Simulation summary

compound; theory; remark; mass density [g/cm^3]; elastic modulus [GPa]; average cation coordination number; mean bond length ⟨d⟩ [angstrom]; E_form [eV per atom]
a-In16.1Ga14.4Zn11.9O57.6; r2SCAN+rVV10; a learned potential made the glass; 6.036; 107; 4.83; 2.031; -1.80